DFT results

We ran MGGAC on Hg at the Li position (Hg_Li) in LiLuC2O6 (R-3) (sublattice concentration 1/4) (remark: doubtful) and found that its calculated widest DOS gap near the Fermi level EF is 2.652 eV.

When GeSSe (Pccm) is calculated with DFT (LDA), the mean atomic volume is 24.7 Å3/atom.

We ran DFT (r2SCAN) on the (100) facet of AuSn4Sb2 (C2/m) (11.9 Å thick film) (remark: doubtful) and found that its density of electronic states g(E) within roughly 0.2 eV on either side of the Fermi level is 0.392 states/eV per atom.

We ran DFT (r2SCAN) on a neutral Mg vacancy (V_Mg) (site 1 of 3) in Mg5Ni3O8 (R-3m) (supercell size: 32 atoms) and found that its average outward displacement of the defect's nearest neighbors is 0.083 Å and its largest host-atom relaxation distance is 0.163 Å.